Calculated properties

Ge2SiN4 (space group I-42d), -1.5% biaxial strain in the (100) plane by HSE06@PBE => theoretical lowest direct bandgap 4.296 eV
CdPb6Se2Te5 (space group R3m) by PW91 => theoretical lowest direct bandgap 1.060 eV